Computed values

Sc2Co (I4/mcm) by r²SCAN0 -> magnetic moment 0.02 μB/atom
ilmenite FeTiO3 (R-3) by LAK -> magnetic moment 0.80 μB/atom
CuAl2-type Mn2B by r²SCANh (remark: in its own antiferromagnetic order) -> magnetic moment 0.00 μB/atom
SrMn2As2 (P-3m1) by vdW-DF-cx (remark: in its own antiferromagnetic order) -> magnetic moment 0.00 μB/atom